HSE06+D3 gives ZrNF in P4/nmm a net magnetization of 0.00 μ_B/atom.

r2SCAN+rVV10 gives cubic TlCl (thallium chloride) in Pm-3m, #221 a net magnetization of 0.00 μ_B/atom.